Compound  System  Method  Remark  Quadrupolar coupling C_Q(²H) [MHz]  Quadrupolar asymmetry
amorphous oxide of In and Ga in the atomic ratio 2:1  H atom (of a hydroxyl; nearest O at 1.020 and 1.54 Å; its O has In at 2.17 Å (which has 6 O), In at 2.20 Å (6 O), In at 2.44 Å (6 O)) at interstitial H (charge +1; as a hydroxyl; nearest metals In at 2.5 Å, In at 2.6 Å, In at 2.8 Å, Ga at 2.8 Å and In at 3.1 Å)  LAK on r2SCAN geometries  such values missed their lab check, which had only other elements; a learned potential made the glass  0.147  0.08
amorphous In-Ga-Zn oxide (In:Ga:Zn = 3:2:1)  H atom (neighbours Ga at 1.66 Å (which has 3 O), Zn at 1.96 Å (4 O), In at 2.43 Å (5 O); nearest O at 2.54 and 2.58 Å) at an O vacancy holding one H (charge +1; as H on metal; the missing O was bonded to 2 In, 1 Ga and 1 Zn; nearest metals Ga at 1.9 Å, Zn at 2.1 Å, In at 2.3 Å, In at 2.7 Å and In at 3.2 Å)  HSE06 on r2SCAN geometries  such values missed their lab check, which had only other elements; a learned potential made the glass  0.063  0.30
amorphous oxide of In and Ga in the atomic ratio 1:5  H atom (of a hydroxyl; nearest O at 0.969 and 2.04 Å; its O has Ga at 1.87 Å (which has 4 O), Ga at 2.29 Å (5 O)) at interstitial H (charge -1; as a hydroxyl; nearest metals Ga at 2.4 Å, Ga at 2.6 Å, Ga at 2.7 Å, Ga at 2.7 Å and Ga at 2.8 Å)  HSE06 on r2SCAN geometries  such values missed their lab check, which had only other elements; a learned potential made the glass; metals trap two of the electrons, and in HSE06 such forms are almost never as stable as charge +1  0.287  0.06
amorphous oxide of Ga and Zn in the atomic ratio 5:1  H atom (neighbours Ga at 1.55 Å (which has 4 O); nearest O at 2.67 and 2.69 Å) at interstitial H (charge -1; as H on metal; nearest metals Ga at 1.6 Å, Ga at 2.7 Å, Ga at 3.2 Å, Ga at 3.2 Å and Zn at 3.4 Å)  DFT-r2SCAN  such values missed their lab check, which had only other elements; a learned potential made the glass; usually not the lowest form at this charge; includes a lasting rearrangement of the glass  0.077  0.07
amorphous In-Zn oxide (In:Zn = 2:1)  H atom (of a hydroxyl; nearest O at 1.027 and 1.55 Å; its O has In at 2.20 Å (which has 5 O), In at 2.32 Å (6 O), In at 2.41 Å (6 O)) at an O vacancy holding two H (charge +2; as one H on metal and a hydroxyl; the missing O was bonded to 2 In and 2 Zn; nearest metals Zn at 2.2 Å, In at 2.2 Å, Zn at 2.3 Å, In at 2.6 Å and In at 2.9 Å)  DFT-r2SCAN  such values missed their lab check, which had only other elements; a learned potential made the glass; includes a lasting rearrangement of the glass  0.139  0.10
amorphous oxide of In and Ga in the atomic ratio 1:2  H atom (neighbours Ga at 1.70 Å (which has 3 O), Ga at 1.79 Å (4 O); nearest O at 2.54 and 2.61 Å) at an O vacancy holding one H (charge +1; as H on metal; the missing O was bonded to 1 In and 3 Ga; nearest metals Ga at 1.9 Å, Ga at 1.9 Å, Ga at 2.4 Å, In at 2.7 Å and Ga at 3.2 Å)  HSE06 on r2SCAN geometries  such values missed their lab check, which had only other elements; a learned potential made the glass  0.065  0.30
amorphous oxide of Ga and Zn in the atomic ratio 2:1  H atom (of a hydroxyl; nearest O at 0.977 and 1.96 Å; its O has Zn at 1.98 Å (which has 3 O), Zn at 2.00 Å (4 O)) at interstitial H (charge -1; as a hydroxyl; nearest metals Zn at 2.2 Å, Zn at 2.5 Å, Ga at 2.5 Å, Ga at 2.7 Å and Ga at 2.7 Å)  DFT-r2SCAN  such values missed their lab check, which had only other elements; a learned potential made the glass; the structure isn't a minimum in HSE06; metals trap two of the electrons; includes a lasting rearrangement of the glass  0.256  0.06